First-principles data

With HSE, we obtain for Sc2(CH2O2N)(OCN)(OH)3F (#1) a magnetic moment of 0.00 Bohr magnetons per atom.
Calculations on BePt3S4 (P42/mmc) with r²SCAN yield a magnetic moment of 0.00 Bohr magnetons per atom.
With r²SCAN+rVV10, we obtain for Li2MgSn2Te4 (R-3m) a magnetic moment of 0.00 Bohr magnetons per atom.
With r²SCAN, we obtain for La3Cu3BiSb3 (#160) a magnetic moment of 0.00 Bohr magnetons per atom.
With rev-vdW-DF2, we obtain for Ba4O3 (#166) a magnetic moment of 0.00 Bohr magnetons per atom.
Calculations on NaHoF4 (#140) with r²SCAN0 (remark: 4f moments left out) yield a magnetic moment of 0.00 Bohr magnetons per atom.
Calculations on MnZnP7 (P1) with r²SCAN yield a magnetic moment of 0.00 Bohr magnetons per atom.
Calculations on KSr2V4Si2N11 (#100) with r²SCAN yield a magnetic moment of 0.00 Bohr magnetons per atom.
Calculations on Ba10Au5Al (#42) with r²SCAN yield a magnetic moment of 0.00 Bohr magnetons per atom.
Calculations on HfTa4Fe6Sb5 (#82) with r²SCAN yield a magnetic moment of 0.06 Bohr magnetons per atom.
Calculations on ZrSnSe3 (#148) with r²SCAN+rVV10 yield a magnetic moment of 0.00 Bohr magnetons per atom.
Calculations on C12H9BNF5 (#1) with r²SCAN+rVV10 yield a magnetic moment of 0.00 Bohr magnetons per atom.
With r²SCAN, we obtain for RaBr2 (#225) a magnetic moment of 0.00 Bohr magnetons per atom.
With r²SCAN, we obtain for Y4Zr3O12 (#12) a magnetic moment of 0.00 Bohr magnetons per atom.
Calculations on BaTb2PdO5 (#62) with GGA-PBEsol (remark: 4f moments left out) yield a magnetic moment of 0.00 Bohr magnetons per atom.
With r²SCAN, we obtain for LuScPd4SnGe (P4/mmm) a magnetic moment of 0.00 Bohr magnetons per atom.
Calculations on Ta3WNi4B4 (#6) with r²SCAN yield a magnetic moment of 0.00 Bohr magnetons per atom.
Calculations on K2CaTe2 (#142) with r²SCAN+rVV10 yield a magnetic moment of 0.00 Bohr magnetons per atom.
With r²SCAN, we obtain for Fe2Ga (I4/mmm) a magnetic moment of 1.67 Bohr magnetons per atom.
Calculations on CsKZn2As2 (#164) with r²SCAN+rVV10 yield a magnetic moment of 0.00 Bohr magnetons per atom.
With r²SCAN+rVV10, we obtain for Li2Ti6Zn (I4/mmm) a magnetic moment of 0.00 Bohr magnetons per atom.
Calculations on La2C3 (I-43d) with r²SCAN yield a magnetic moment of 0.00 Bohr magnetons per atom.
With GGA-PBEsol, we obtain for AuCdZn2 (Cmcm) a magnetic moment of 0.00 Bohr magnetons per atom.
With r²SCAN, we obtain for IrPt (#166) a magnetic moment of 0.00 Bohr magnetons per atom.
Calculations on BeGaAsTe (#160) with r²SCAN+rVV10 yield a magnetic moment of 0.00 Bohr magnetons per atom.
Calculations on Be2BCON3 (#1) with rev-vdW-DF2 yield a magnetic moment of 0.00 Bohr magnetons per atom.
Calculations on CdIr3O8 (Cmmm) with r²SCAN (remark: the magnetic order is undecided) yield a magnetic moment of 0.00 Bohr magnetons per atom.
With r²SCAN, we obtain for LiFeSi2 (#225) a magnetic moment of 0.00 Bohr magnetons per atom.
With HSE06+D3, we obtain for NaCl-type CaSe a magnetic moment of 0.00 Bohr magnetons per atom.
Calculations on Bi7Te (Pnnm) with r²SCAN+rVV10 yield a magnetic moment of 0.00 Bohr magnetons per atom.
Calculations on V2W2O11 (#2) with r²SCAN+U yield a magnetic moment of 0.00 Bohr magnetons per atom.
Calculations on BaVO3 (#194) with r²SCAN yield a magnetic moment of 0.20 Bohr magnetons per atom.